Calculated properties

## Ti2NbRu3, (110) film, about 9 Å thick ({110} on the underlying cubic axes), with Ir for the outermost Ru
HISS results
theoretical bandgap: 0.00 eV

## BiNO4 (space group Aem2), nanosheet, number of layers: 2
HISS+SOC results
theoretical bandgap: 4.27 eV

## NbRh2Al (space group P4/mmm), (110) surface, 8.1 Å film
HSE06 hybrid DFT results
theoretical bandgap: 0.00 eV

## TaZn8 (space group I4/mmm), (100)-oriented surface, 16.3 Å thick film
HSE06 hybrid DFT results
theoretical bandgap: 0.00 eV

## Hf3S4Te2 (space group C2/m)
DFT-LDA results
theoretical bandgap: 0.00 eV

## Ca2Sn2TeSeO12 (space group C2)
GW (G0W0@HSE06) results
theoretical bandgap: 5.37 eV

## Nb2IrPd, (110) surface slab, with a thickness of about 8 Å
r2SCAN meta-GGA results
theoretical bandgap: 0.00 eV

## Ti2Co2In (space group P4/mbm), (101) surface, 10.7 Å film
HISS results
theoretical bandgap: 0.00 eV

## K3CrH6 (space group Fm-3m), (110)-oriented surface, 11.9 Å thick film
HSE06 hybrid DFT results
theoretical bandgap: 3.71 eV

## Ni3GaC (space group R-3m)
r2SCAN meta-GGA results
theoretical bandgap: 0.00 eV

## Nb12Fe2PdRu (space group Fm-3)
revTPSS results
theoretical bandgap: 0.00 eV

## MgAg2SiTe4 (space group I-42m)
HSE06 hybrid DFT results
theoretical bandgap: 1.39 eV

## Sc3SeS2 (space group Immm), (001)-oriented surface, 22.2 Å thick film
GGA-PBEsol results
theoretical bandgap: 0.00 eV

## NaAgZn2In2S6 (space group Pm)
r2SCAN0 results
theoretical bandgap: 2.67 eV

## BiNbO4 (space group I41/a)
HSE06 hybrid DFT results
theoretical bandgap: 4.14 eV
lab value: BiNbO4 (phase not stated): band gap = 2.6 eV

## KPdH (space group Cmcm), (100)-oriented surface, 5.4 Å thick film
HISS+SOC results
theoretical bandgap: 1.88 eV